With r2SCAN, we obtain for the (211) surface of Co3CuAl4 (Im-3m) a γ_surf of 2.26 J/m².

With r²SCAN+rVV10, we obtain for a (10-10) slab of Ba2O (P-3m1, No. 164) (remark: perhaps lowered by a distortion) a γ_surf of 0.30 J/m².

Calculations on a (120) slab of La2FeB10 (Pbam, No. 55) with r2SCAN yield a γ_surf of 2.58 J/m².

Calculations on a (010) slab of NbMoO4 (P-1, No. 2) with r2SCAN yield a γ_surf of 1.65 J/m².

With r2SCAN, we obtain for a (110) slab of LaY(BO3)2 (Pmc21, No. 26) a γ_surf of 1.09 J/m².

Calculations on a (010) slab of Sc2VO5 (Cmc21, No. 36) with r²SCAN+rVV10 yield a γ_surf of 1.15 J/m².

Calculations on the (10-12) surface of CaSb2O6 (P63/mcm) with r2SCAN yield a γ_surf of 1.05 J/m².

Calculations on a (114) slab of Fe2PdCu (P4mm, No. 99) with r2SCAN yield a γ_surf of 2.04 J/m².

Calculations on a (10-11) slab of IrPt3Si2 (P-62m, No. 189) with r2SCAN yield a γ_surf of 1.53 J/m².

With r²SCAN+rVV10, we obtain for a (10-11) slab of Lu2ZrN2 (P-3m1, No. 164) a γ_surf of 1.74 J/m².

With r2SCAN, we obtain for a (102) slab of Mg2TaBO6 (Pnma, No. 62) a γ_surf of 1.24 J/m².

With r2SCAN, we obtain for a (001) slab of Li3Nb2VO6 (Cmcm, No. 63) a γ_surf of 1.22 J/m².

With r2SCAN, we obtain for the (0001) surface of Hg3Nb13N12 (P-6m2) a γ_surf of 0.44 J/m².

With PBEsol, we obtain for the (211) surface of PdPt3Hg4 (P4/mmm) a γ_surf of 1.13 J/m².

With r2SCAN, we obtain for the (211) surface of ScNiCu2 (Pmmn) (no spin) a γ_surf of 1.75 J/m².

With r2SCAN, we obtain for a (111) slab of NaLa4Rh6Ga6 (Im-3m, No. 229) a γ_surf of 1.11 J/m².